DFT results

the reaction SiH3Cl* → SiH2Cl* + H* on Ni/Si-terminated NiSi(111) precovered with 6.9 Cl per nm², 1.16 nm² cell; rev-vdW-DF2; transition-state Si–H bond length for the bond being broken: 2.06 Å; ν<sub>imag</sub> of the transition state (magnitude, slab frozen): 428 cm⁻¹; net Bader charge of the adsorbate at the transition state: -0.06 e; ZPE correction to E<sub>a</sub>,fwd: -0.04 eV
reaction SiHCl<sub>3</sub>* → SiCl<sub>3</sub>* + H* on Si-terminated CoSi<sub>2</sub>(111) precovered with 3.4 acac per nm², 1.49 nm² cell, acac: acetylacetonate; rev-vdW-DF2 (remark: the layer has a lower arrangement that the search missed; counts from the reactant's rearranged layer; the barrier may be too low, as DFT didn't follow the whole path; a lower path may have been missed); transition-state Si–H bond length for the bond being broken: 2.08 Å; ν<sub>imag</sub> of the transition state (magnitude, slab frozen): 1101 cm⁻¹; net Bader charge of the adsorbate at the transition state: -0.52 e; ZPE correction to E<sub>a</sub>,fwd: -0.14 eV
surface reaction SiH<sub>3</sub>CH<sub>3</sub>(ads) → SiH<sub>2</sub>CH<sub>3</sub>(ads) + H(ads) on Co/Si-terminated CoSi(100) initially covered with CH<sub>2</sub>CHCH<sub>2</sub> at 3.4 per nm², periodic surface cell of 1.17 square nanometres; rev-vdW-DF2 (remark: the barrier may be too high, as the path starts above the reactants' lowest state; the layer rearranges into a higher form than its reference, and a lower one may exist); transition-state Si–H bond length for the bond being broken: 2.57 Å; ν<sub>imag</sub> of the transition state (magnitude, slab frozen): 427 cm⁻¹; net Bader charge of the adsorbate at the transition state: -0.24 e; ZPE correction to E<sub>a</sub>,fwd: -0.08 eV